DFT results

HSE06 hybrid DFT gives rhombohedral ScGaAl₂N₄ (R3m, No. 160) (biaxial ε∥ = +2.25%, (0001) plane) a computed band gap of 3.69 eV.
HSE06 hybrid DFT gives monoclinic Ba₂Ag₅LaSe₅S (Cm, No. 8) a computed band gap of 2.01 eV.
r2SCAN meta-GGA predicts that A15 vanadium-gallium (biaxial ε∥ = +3%, (001) plane) has a computed band gap of 0.00 eV. Measurements on unstrained V3Ga (β, Cr3Si type, Pm-3n) find a band gap of 0 eV (a metal, no gap).
HSE06 hybrid DFT predicts that trigonal AuPd₄In (P3m1, No. 156) (in the AuAg₄In lattice) has a computed band gap of 0.00 eV.
WC gives trigonal GaAl₅SbAs₅ (P3m1, No. 156) a computed band gap of 0.15 eV.
HSE06 hybrid DFT predicts that rhombohedral InGaO₃ (R3c, No. 161) (biaxial ε∥ = +1.5%, (0001) plane) has a computed band gap of 3.22 eV. In the lab, unstrained InGaO3 (β-Ga2O3 type, C2/m) shows a band gap of 3.3 eV (approximate).
DFT (PBEsol) gives NbW2MoB4 (Amm2) a computed band gap of 0.00 eV.
PBEsol+D4 gives zinc-blende aluminum arsenide (F4̄3m, No. 216) (biaxial ε∥ = -1%, (111) plane) a computed band gap of 1.23 eV. As measured, unstrained AlAs (F-43m) has a band gap of 2.2 eV (298 K).
rMGGAC gives orthorhombic Al₃P₂As (Imm2, No. 44) ((001) biaxial strain, ε∥ = +1.6%, ε⊥ = 0) a computed band gap of 2.21 eV.
TPSS gives Al4BNP4 (R3m) a computed band gap of 0.65 eV.
r2SCAN+D4 predicts that orthorhombic Ga₃Al₂AsSb₄ (Imm2, No. 44) has a computed band gap of 0.67 eV.
evGW0@r2SCAN gives orthorhombic HfSiGe₂O₈ (Pmmm, No. 47) a computed band gap of 3.97 eV.
r2SCAN meta-GGA predicts that NaAlHfO4 (I-4) has a computed band gap of 4.72 eV.
M06-2X predicts that wurtzite zinc sulfide (P6₃mc, No. 186) (biaxial ε∥ = +2%, (101̄0) plane) has a computed band gap of 5.88 eV. Experiment gives unstrained ZnS (2H, P63mc) a band gap of 3.91 eV (2 K, gap at Gamma).
r2SCAN meta-GGA gives Y4Te3SeF4 (Cm) a computed band gap of 1.00 eV.
r2SCANh predicts that rhombohedral Sr₂AuP (R3m, No. 160) has a computed band gap of 1.01 eV.